Computed values

According to r2SCAN+rVV10, the etch step (*Si)3Si(OH) + HCl(g) → (*Si)3SiCl + H2O(g) (HCl replacing OH) on Si(111):OH (one OH bound to each first-layer Si) (1.15 nm² slab model) (remark: a proton is already shared or passed in the adsorbed state) has a vibrational zero-point correction to ΔE_ads of the unreacted molecule of 0.08 eV.